First-principles data

The rearranged defect that replaces one Cu with Cl in Cu2Al3 in P-3m1, no. 164 was studied in RPBE + defect scattering theory (remark: not checked against measurements; less reliable, as a host atom has left its site), where its direction-averaged residual resistivity per atomic percent in the dilute limit equals 29.1 μΩ cm per at.%.

Cl substituting for Al in an off-center position in Al6Re in #63 (Al(8g) site) was studied in r2SCAN + defect scattering theory (remark: not checked against measurements; only the initial slope, as a whole at.% may add far less), where its direction-averaged residual resistivity per atomic percent in the dilute limit equals 96.0 μΩ cm per at.%, its residual resistivity increase per at.% of defects along [100], dilute limit equals 155 μΩ cm per at.%, its dρ_0,b/dc (c → 0) equals 69.4 μΩ cm per at.% and its specific residual resistivity along the c axis (dilute limit) equals 63.8 μΩ cm per at.%.